Y₂AsSb(11-20) surface [P6₃/mmc], film thickness 10.4 Å by DFT (PBEsol) → surface energy per unit area 1.24 J/m2
SbN2Te2 [P-1], neutral Sb vacancy, 35-atom cell, from the pure elements by r2SCAN+D3(BJ) → energy of formation 0.51 eV
Sc₄IrCu₂In [R-3m] by hybrid DFT (HSE06) → density of states within about 0.4 eV of the Fermi energy 0.481 states/eV per atom
LaAu₆ [C2/c], neutral La on the Au site (LaAu) (site 2 of 3), Au-rich case, periodic cell with 28 atoms by DFT (PBEsol) → energy of formation 2.45 eV
LaYPt₂(110) surface [Amm2], film thickness 10.2 Å by r2SCAN+SOC → density of states within about 0.2 eV of the Fermi energy 0.763 states/eV per atom
Sc₆BSe₅ [C2/m], neutral Se monovacancy (VSe) (site 3 of 3), 36 atoms per supercell, pure elements as reference by DFT (r2SCAN) → energy of formation 4.42 eV
TaMo₂(110) surface [P4/mmm], film thickness 6.7 Å by HISS (remark: doubtful: it includes the strain energy of another functional's geometry) → surface energy per unit area 3.53 J/m2
NiAg3In6 [P3m1], neutral In vacancy (next to 2 Ag, 6 In and 3 Ni), 30-atom cell, from the pure elements by DFT (r2SCAN) (remark: doubtful) → energy of formation -0.05 eV
EuCoGe₃(100) surface [I4mm], film thickness 4.2 Å by DFT (PBEsol) → electron work function 4.15 eV
Zn₄SSePoTe [I-4] by hybrid DFT (HSE06) → electron effective mass 0.12 mₑ
Sr₂CaAs₂O₈ [R-3m] by DFT (PBEsol) → average ε_∞ 3.478, zero-frequency electronic refractive index (directional average) 1.865, linear birefringence (e-ray index minus o-ray index) 0.018
Co₂Ag₂Cu(001) surface [C2/m], film thickness 11.0 Å by hybrid DFT (HSE06) → calculated band-gap energy 0.00 eV
In₂BSb₃ [I-4m2], Bi atom occupying a Sb lattice site (BiSb) (next to 2 B), 1 out of 15 by r2SCAN+SOC → density of states within about 0.4 eV of the Fermi energy 0.138 states/eV per atom
Mn₄VPtC₂ [Immm] by MACE-MPA-0 (machine-learned potential) (remark: doubtful: it relaxed to a cell whose proportions differ from the given one's by over 8%) → B_0 203 GPa
Sr₂Cu₃O₅ [Cmmm], Li atom occupying a Cu lattice site (LiCu) (site 1 of 2), 1 out of 12 by DFT (PBEsol) → substitutional energy -1.98 eV
UCo [I2₁3], Pt atom occupying a Co lattice site (PtCo), 1 out of 16 by MACE-MPA-0+D3(BJ) (machine-learned potential) → substitutional energy -0.26 eV